[PBEsol] PdCd3 (space group Pm-3m), -1.5% uniaxial strain along [001]: volume = 18.0 Å³/atom
[r²SCAN] Mn3FeSi2O8 (space group P2_1, No. 4): largest spin moment on one atom = 4.560 μB
[PBEsol] MgCoO2 (space group Pmn2_1, No. 31): lattice constant a = 3.231 Å, lattice constant b = 5.606 Å, lattice constant c = 5.109 Å, density = 4.136 g/cm³, mean distance to the nearest neighbour = 1.951 Å, shortest distance from O to its first shell of neighbours = 1.946 Å
[PBE0@PBE] WMo2O6 (space group P3m1, No. 156): theoretical smallest direct gap = 2.713 eV
[PBE+D3(BJ)] MoReS3Se (space group P3m1, No. 156), +1.5% strain applied along the [1-100] axis: density of states within about 0.2 eV of the Fermi level = 0.445 states/eV per atom, energy relative to the unstrained cell = 2.067 meV/atom, uniaxial stress, positive in tension = 2.409 GPa
[LDA] 2H-SiC (space group P63mc), +1.5% biaxial strain in the (0001) plane: electron effective mass = 0.35 m_e [experiment: unstrained SiC (phase not stated): electron mass = 0.6 m_e]
[rVV10] MoSnTe4 (space group P3m1, No. 156) (remark: doubtful): density of states within about 0.2 eV of the Fermi level = 0.779 states/eV per atom
[GFN1-xTB (tight binding)] 4H-Ge, (0001) in-plane biaxial strain of +2.25%, no out-of-plane cell relaxation: energy relative to the unstrained cell = 11.95 meV/atom, mean in-plane stress, positive in tension = 3.262 GPa
[SCAN] TiVSi2 (space group Pmmm, No. 47), applied [100]–[010] shear of +3.6%: density of states within about 0.2 eV of the Fermi level = 0.636 states/eV per atom, mean Fermi velocity = 4.118 10⁵ m/s
[PBEsol] Cs4SnTeS3 (space group R3m, No. 160): volume = 40.0 Å³/atom
[LDA] Pb3HfTi2O9 (space group Cmmm), at 8 GPa: volume = 11.9 Å³/atom
[LDA] TaO2, sheet: density of states within about 0.2 eV of the Fermi level = 0.839 states/eV per atom
[PBEsol] HfTiC2 (space group P4/mmm, No. 123): density = 9.314 g/cm³, mean distance to the nearest neighbour = 2.230 Å, lattice constant a = 3.164 Å, lattice constant c = 4.459 Å, mean distance from the Ti site to its 6 nearest neighbours = 2.235 Å
[PBEsol] PbCl2-type YbH2, +1% strain applied along the [100] axis (remark: 4f levels left out): energy relative to the unstrained cell = 0.199 meV/atom, uniaxial stress, positive in tension = 0.720 GPa
[PBEsol] Bi3AsS3 (space group R3m, No. 160): density = 6.642 g/cm³, mean distance to the nearest neighbour = 2.384 Å, lattice constant a = 10.29 Å, lattice constant c = 6.533 Å, mean distance from the Bi site to its 3 nearest neighbours = 2.893 Å
[PBEsol] SnZnO2 (space group P4mm, No. 99): density of states within about 0.4 eV of the Fermi level = 0.105 states/eV per atom
[PBE] GdVO4 (space group I4_1/amd, No. 141), biaxially strained by +2% in the (001) plane: largest spin moment on one atom = 6.780 μB, energy relative to the unstrained cell = 6.244 meV/atom, mean in-plane stress, positive in tension = 3.674 GPa
[SevenNet-l3i5 (machine-learned potential)] ZnIn2S4 (space group I-4, No. 82) (remark: without LO-TO splitting): highest zone-center phonon = 309 cm-1
[PBEsol] Zr3SiO8 (space group Amm2, No. 38): electron effective mass = 1.22 m_e
[PBEsol] NbP (space group P6_3/mmc, No. 194), relaxed from the NiAs structure type: volume = 15.5 Å³/atom
[r²SCAN] InAlN2 (space group Cm), +2.4% biaxial strain in the (100) plane, other dimensions held: energy relative to the unstrained cell = 17.73 meV/atom, mean in-plane stress, positive in tension = 8.979 GPa
[PBEsol] WMoSi4 (space group Cmme), -1% biaxial strain in the (010) plane: longest distance from W to its first shell of neighbours = 2.627 Å, strain normal to the (010) plane = 0.392 %
[PBE] NiAu2In3 (space group P3m1) (remark: doubtful: it includes the strain energy of another functional's geometry): formation energy = 0.04 eV/atom
[PBEsol] HfWTi2O8 (space group Pm), -3% uniaxial strain along [100]: density of states within about 0.4 eV of the Fermi level = 0.478 states/eV per atom, energy relative to the unstrained cell = 4.082 meV/atom, uniaxial stress, positive in tension = -3.603 GPa